Simulation summary

monoclinic HfO2 (space group P21/c), Nb on Hf's site next to S on O's site by HSE06 (remark: a level of Nb_Hf–S_O may be missing) -> binding energy (positive if they attract) (Fermi level at mid-gap) 0.25 eV, binding energy (positive if they attract) (between neutral defects) 0.35 eV